Computed values

Substitutional Mn on the Ti site in ZrTiMoIr (No. 216) (substitution level 1/8) was studied in r²SCAN+rVV10, where its substitution energy equals 1.12 eV. Sr2MgZn(110) (No. 225) (8.4 Å thin film) was studied in HSE06 (remark: doubtful), where its average DOS within approximately ±0.2 eV of the Fermi level equals 0.893 states/eV per atom. Within PBEsol, Lu substituting for In in delafossite AgInO2 (R-3m) (1 in 7) is found to have a substitution energy of -4.56 eV. BaCaAu10 (No. 47) was studied in r2SCAN, where its lattice parameter along the a axis equals 4.620 angstrom, its unit-cell parameter b equals 5.664 angstrom and its cell length c equals 9.824 angstrom. TiTaMo4(010) (No. 65) (9.5 Å thin film) was studied in PET-OMat-S (machine-learned potential), where its surface energy σ equals 3.57 J/m². Within HSE06, Pb substituting for Al in Ni4Al (C2/m) (1 in 6) is found to have a substitution energy of 2.31 eV. Within BEEF-vdW, U2Rh2In(100) (No. 127) (3.8 Å thin film) is found to have a workfunction of 3.59 eV. Within PBEsol+DMFT, YCu3O4 (No. 223) is found to have a long-time d-shell moment in the paramagnet (maximum over sites) of 0.162 μB and a highest instantaneous on-site magnetic moment of the d electrons of 0.660 μB. Within PBEsol, the (110) surface of Pt3Sb2 (Ibam) (22.3 Å film) is found to have a surface energy σ of 1.52 J/m². Within LDA, BaMg2FeH8(10-10) (No. 164) (11.7 Å thin film) is found to have an electron affinity χ of 2.82 eV. Within optB88-vdW, Ti substituting for Zr in Hf3Zr3In (P63/m) (1 in 12) is found to have an average DOS within approximately ±0.4 eV of the Fermi level of 1.079 states/eV per atom. Within vdW-DF-cx, MnAl (No. 51) is found to have a net spin moment of 1.11 μB/atom. Within r2SCAN, Hf substituting for Yb in YbPdTl (P31m) (1 in 9) (remark: doubtful: the average over energy may be far from the value at the Fermi level itself, and can even change the other way) is found to have an average DOS within approximately ±0.4 eV of the Fermi level of 3.461 states/eV per atom. CaF2 (No. 136) was studied in PBE0, where its shear modulus (VRH average) equals 25.04 GPa, its VRH Young's modulus equals 66.85 GPa, its elastic stiffness coefficient c11 equals 76.62 GPa, its elastic stiffness coefficient c12 equals 63.95 GPa, its elastic stiffness coefficient c13 equals 49.62 GPa and its elastic stiffness coefficient c33 equals 138.8 GPa. Experimentally, CaF2 (Fm-3m) has a Young's modulus of 98.6 GPa (298 K, Irtran 3). Experimentally, CaF2 (fluorite, Fm-3m) has a shear modulus of 42.4 GPa (298 K). Within LDA, the (10-10) surface of Zr3Ti3SiAs2 (P-62m) (12.0 Å film) is found to have an average DOS within approximately ±0.2 eV of the Fermi level of 0.887 states/eV per atom. Within PBEsol, CdZnTe2 (No. 8) is found to have a theoretical width of the largest electronic gap close to EF of 0.710 eV and a theoretical highest occupied to lowest unoccupied eigenvalue gap of 0.710 eV.